Simulation summary

When thermal ALD of Cu on Cu(111) from Cu(hfac)2, then CH3CH2I, then H2 (doses: 10 Pa for 2 s then 100 Pa for 10 s then 100 Pa for 10 s, with 5 s purges, hfac: hexafluoroacetylacetonate) is calculated with a mean-field microkinetic model on RPBE//rev-vdW-DF2 (worse than guessing on published processes) (remark: this model missed its lab check; the precursor already loosens a ligand as it lands; the model has no sink for the precursor's carbon, so any that stays limits growth; etching; that may be false, as this functional puts deposition too far uphill; etching may be this functional's error), the net Cu GPC at 400 °C is -1.3 atoms/nm².